4H-silicon carbide, complex of a vanadium-on-silicon substitution and interstitial carbon, in its lowest form at each charge; HSE (remark: not checked against measurements); hydrostatic strain-induced shift in formation energy for charge state q = 0 at ΔV/V = -1.5%: 300 meV; hydrostatic strain-induced shift in formation energy for charge state q = 0 at ΔV/V = +1.5%: -293 meV; formation enthalpy change of the defect in charge state 0 with +2% equibiaxial strain in the (001) plane: -960 meV; strain-induced shift in formation energy for the lowest-energy defect orientation, uniaxial stress along [100], -1% strain, q = 0: 77 meV; strain-induced shift in formation energy for the lowest-energy defect orientation, uniaxial stress along [100], +1% strain, q = 0: -253 meV